Simulation summary

Compound & Symmetry & Method & Shear modulus [GPa] & Young's modulus [GPa] \\
\hline
RbBaAuO2 & Cmmm, No. 65 & r²SCAN & 25 & 65 \\